DFT results

SevenNet-0 (machine-learned potential) predicts that Pd substituting for Cu in SrPt2CuGa [I-4m2] (1 in 5) has a substitution energy of -0.26 eV. SCAN predicts that a Mn atom occupying an Ir lattice site (Mn(Ir)) in cubic NaMgIrH6 [F-43m] (sublattice concentration 1/4) (remark: doubtful: it includes the strain energy of another functional's geometry) has a substitution energy of 3.34 eV. PET-OMAD-S (machine-learned potential) gives a Ti atom occupying a Sn lattice site (Ti(Sn)) in stannite Cu2HgSnS4 (sublattice concentration 1/4) a substitution energy of -2.21 eV. DFT-LDA predicts that a C atom occupying a N lattice site (C(N)) in rhombohedral Ca2N [R-3m] (sublattice concentration 1/16) has a substitution energy of 4.30 eV. optPBE-vdW gives a Zr atom occupying a Hf lattice site (Zr(Hf)) in tetragonal Co2HfSi2 [I4/mmm] (sublattice concentration 1/5) (remark: doubtful: it includes the strain energy of another functional's geometry) a substitution energy of -0.30 eV. PET-OMAD-S (machine-learned potential) gives a Se atom occupying a Te lattice site (Se(Te)) in trigonal In3SbTe2 [P-3m1] (sublattice concentration 1/8) a substitution energy of -0.18 eV. AM05 predicts that an Y atom occupying a Ti lattice site (Y(Ti)) in rutile TiO2 [P42/mnm] (sublattice concentration 1/8) (remark: doubtful: it includes the strain energy of another functional's geometry) has a substitution energy of 1.35 eV. HSE06 hybrid DFT predicts that a Ge atom occupying a Ga lattice site (Ge(Ga)) in cubic MoMnFeGa [F-43m] (sublattice concentration 1/8) (remark: doubtful: it includes the strain energy of another functional's geometry) has a substitution energy of 0.14 eV. GGA-PBEsol predicts that P substituting for O (next to 1 Nb) in Li2TaNbO6 [Pmm2] (1 in 18) has a substitution energy of 6.22 eV. r2SCAN meta-GGA predicts that an Y atom occupying a Sr lattice site (Y(Sr)) in tetragonal ordered Ba0.5Sr0.25Ca0.25 [P4/mmm] (sublattice concentration 1/8) has a substitution energy of 0.70 eV. r2SCAN meta-GGA gives a Gd atom occupying a Hf lattice site (Gd(Hf)) (8-fold site) in hexagonal Hf5Si3 [P63/mcm] (sublattice concentration 1/20) a substitution energy of 1.44 eV. HSE06 hybrid DFT gives a Nb atom occupying a vanadium lattice site (Nb(V)) in tetragonal Ti2V2GeSi [P4mm] (sublattice concentration 1/8) a substitution energy of 0.43 eV. GGA-PBEsol predicts that a Ru atom occupying an Ir lattice site (Ru(Ir)) (4-fold site) in tetragonal Mg2MnIr5B2 [P4/mbm] (sublattice concentration 1/20) (remark: not the ground state) has a substitution energy of 0.33 eV. GGA-PBEsol predicts that a Sn atom occupying a vanadium lattice site (Sn(V)) (site 2 of 2) in orthorhombic HfV2MoO10 [Pmn21] (sublattice concentration 1/4) has a substitution energy of 6.18 eV. HSE06 hybrid DFT gives a Cd atom occupying a Mg lattice site (Cd(Mg)) in half-Heusler MgNiSb (sublattice concentration 1/8) a substitution energy of 0.90 eV. GGA-PBEsol predicts that Si substituting for Al (site 2 of 5) in Ga3Al5N7P [P3m1] (1 in 15) has a substitution energy of 2.25 eV. MS-PBEl gives an In atom occupying a Ga lattice site (In(Ga)) in monoclinic SrCaPdGa [C2] (sublattice concentration 1/7) (remark: doubtful: it includes the strain energy of another functional's geometry) a substitution energy of 0.15 eV. r2SCAN meta-GGA gives an Al atom occupying a Zn lattice site (Al(Zn)) (site 1 of 2) in tetragonal CrZn6 [I4/mmm] (sublattice concentration 1/24) a substitution energy of -0.19 eV. r2SCAN meta-GGA predicts that a F atom occupying an O lattice site (F(O)) (site 3 of 3) in monoclinic Sc6O5 [C2/m] (sublattice concentration 1/15) has a substitution energy of 2.15 eV. MACE-MPA-0 (machine-learned potential) predicts that a Ge atom occupying an As lattice site (Ge(As)) (site 1 of 2) in tetragonal In2Al3PAs4 [I-4m2] (sublattice concentration 1/12) has a substitution energy of 1.15 eV. OFR2 predicts that a Cd atom occupying a Fe lattice site (Cd(Fe)) in L12 FePd3 (sublattice concentration 1/8) (remark: doubtful: it includes the strain energy of another functional's geometry) has a substitution energy of -0.69 eV. vdW-DF3-opt1 predicts that In substituting for Ga (site 2 of 2) in β-Ga2Se3 [Cc] (1 in 12) (remark: doubtful: it includes the strain energy of another functional's geometry) has a substitution energy of 0.23 eV. mBEEF gives a Cd atom occupying a Mg lattice site (Cd(Mg)) (next to 12 Cu and 4 Mg) in trigonal SrMg3Cu8 [P3m1] (sublattice concentration 1/9) (remark: doubtful: it includes the strain energy of another functional's geometry) a substitution energy of 0.45 eV. HSE06 hybrid DFT gives a Cu atom occupying an Al lattice site (Cu(Al)) in CsCl-type PdAl (sublattice concentration 1/16) (remark: doubtful) a substitution energy of 0.79 eV.